First-principles data

We ran rev-vdW-DF2 on an ordered monolayer of the alkene C8H7F9 (Si-H* + R-CH=CH2 → Si-CH2CH2R*, R = 1H,1H,2H,2H-perfluorohexyl) on Si(100)-(2×1), with one H on each dimer atom (2.26 molecules per nm², 2 per cell) (remark: this kind of calculation missed its lab check; such changes were mostly too negative) and found that its work function change upon coating (vacuum level shift, no band bending) is 0.44 eV.